First-principles data

## Y6SiTe3S2 (#12), neutral V_S, 36-atom simulation cell
rev-vdW-DF2 results
average DOS within approximately ±0.4 eV of the Fermi level: 0.419 states/eV per atom

## RbK4F5, (110) film, about 11 Å thick ({321} on the underlying cubic axes), with Cs for the outermost K
HISS results
E_vac − E_VBM: 7.35 eV

## SmAuBi2 (P4/nmm), (100) surface, 4.6 Å film
PBEsol results
work function φ: 3.74 eV

## (1 1 0)-oriented VCu2 surface (#139), film 8.8 angstroms in thickness
r²SCAN+D3(BJ)-ATM results
average DOS within approximately ±0.2 eV of the Fermi level: 0.876 states/eV per atom

## AgGa7 (#225)
HSE06 results
remark: doubtful
average DOS within approximately ±0.4 eV of the Fermi level: 0.337 states/eV per atom

## GaAlPSb (Pm)
r²SCAN results
cell length a: 7.118 Å
cell parameter along the b axis: 4.106 Å
unit cell dimension c: 10.06 Å

## (0 1 0)-oriented Y2ScIn3Se6 surface (#12), film 12.0 angstroms in thickness
HSE06 results
E_vac − E_VBM: 4.14 eV

## ThPbI6 (#163), S_I, 1 of 24 replaced
PBEsol results
energy of substitution: 1.76 eV

## (0 1 0)-oriented SrSn5Te6 surface (#12), film 20.2 angstroms in thickness
r²SCAN results
calculated band-gap energy: 0.48 eV

## Ca2Ag4Al5 (Fmmm), Zn substituting for Al (site 3 of 3), 1 in 15
r²SCAN+rVV10 results
average DOS within approximately ±0.4 eV of the Fermi level: 0.296 states/eV per atom

## RhAu2Bi4 (#12), neutral V_Rh, 28-atom simulation cell
HSEsol results
average DOS within approximately ±0.4 eV of the Fermi level: 0.396 states/eV per atom

## Nb4O5 (#137)
LDA results
average DOS within approximately ±0.4 eV of the Fermi level: 0.308 states/eV per atom

## (0 1 0)-oriented LaYIrGa surface (#38), film 6.2 angstroms in thickness
BEEF-vdW results
remark: doubtful: it includes the strain energy of another functional's geometry
specific surface energy: 1.03 J/m2

## RuCo2Ni3Cu2 (#12)
SevenNet-l3i5 (machine-learned potential) results
polycrystalline shear wave velocity: 2.870 km s⁻¹
Debye temperature from elastic wave velocities: 425.1 K

## Cs3VO2S2 (#44)
r²SCAN results
remark: doubtful: it relaxed to a cell whose proportions differ from the given one's by over 8%
lowest optical-branch frequency at the BZ center (negative for an imaginary mode): -64.15 1/cm

## ordered In0.25Ga0.375Al0.375Sb (#1), neutral In_Al (site 2 of 3), 32-site supercell, all Δμ = 0 relative to the elemental phases
r²SCAN results
defect formation enthalpy ΔH_f: 0.14 eV

## FeCoHfSi2 (#119)
LDA results
average DOS within approximately ±0.4 eV of the Fermi level: 0.582 states/eV per atom

## LaBiFe2O6 (R32)
MS-PBEl results
atomic volume: 12.3 A^3/atom

## Sr2Zn2P3 (P-1), As substituting for P (4-fold site), 1 in 12
HSE06 results
calculated max. energy gap near E_F: 0.875 eV
calculated gap between the highest occupied and lowest unoccupied levels: 0.875 eV

## ordered CaAuMg0.5Zn1.5Ga (#5)
PET-MAD-S 1.6 (machine-learned potential) results
remark: doubtful: the cell and its end members may not have kept one structure
mixing energy relative to CaAuZn2Ga and CaAuMg2Ga in the I4mm structure: 0.527 meV atom⁻¹

## SrZn2AlSi (#5)
r²SCAN results
cell length a: 5.959 Å
cell parameter along the b axis: 11.00 Å
unit cell dimension c: 4.185 Å
theoretical density: 4.641 g cm⁻³
⟨d_NN⟩: 2.675 Å
mean separation ⟨d⟩ between silicon and its 5 closest neighbors: 2.576 Å

## Cs2MoF5 (#123), neutral V_F (6-fold site), 32-site supercell, all Δμ = 0 relative to the elemental phases
r²SCAN results
remark: doubtful
defect formation enthalpy ΔH_f: 4.74 eV

## (11-20)-oriented ordered Hf0.5Zr0.25Ti0.25N surface (#166), film 4.7 angstroms in thickness
PBEsol results
specific surface energy: 3.04 J/m2

## SrLa2 (I4/mmm), (110) surface, 5.3 Å film
r²SCAN+SOC results
work function φ: 2.57 eV